Computed values

collision theory for hard spheres 5 Å across gives the gas-phase abstraction TaI5 + SiH3 → TaI4 + SiH3I (remark: not checked against measurements; no saddle was found, and the real rate may be far lower) a common logarithm of an upper bound on the second-order rate coefficient in cm³ molecule⁻¹ s⁻¹ at 100 °C in the infinite-pressure limit of -9.4, a common logarithm of an upper bound on the second-order rate coefficient in cm³ molecule⁻¹ s⁻¹ at 200 °C in the infinite-pressure limit of -9.3, a common logarithm of an upper bound on the second-order rate coefficient in cm³ molecule⁻¹ s⁻¹ at 300 °C in the infinite-pressure limit of -9.3 and a common logarithm of an upper bound on the second-order rate coefficient in cm³ molecule⁻¹ s⁻¹ at 400 °C in the infinite-pressure limit of -9.3. collision-limit rate theory on PW6B95-D3(BJ)//ωB97X-D3(BJ) predicts that the ligand-exchange pathway from TaF5 + BH3 to TaHF4 + BH2F in the gas phase (remark: not checked against measurements; no saddle was found, and the real rate may be far lower) has a common logarithm of an upper bound on the second-order rate coefficient in cm³ molecule⁻¹ s⁻¹ at 100 °C in the infinite-pressure limit of -10.5, a common logarithm of an upper bound on the second-order rate coefficient in cm³ molecule⁻¹ s⁻¹ at 200 °C in the infinite-pressure limit of -10.0, a common logarithm of an upper bound on the second-order rate coefficient in cm³ molecule⁻¹ s⁻¹ at 300 °C in the infinite-pressure limit of -9.7 and a common logarithm of an upper bound on the second-order rate coefficient in cm³ molecule⁻¹ s⁻¹ at 400 °C in the infinite-pressure limit of -9.5.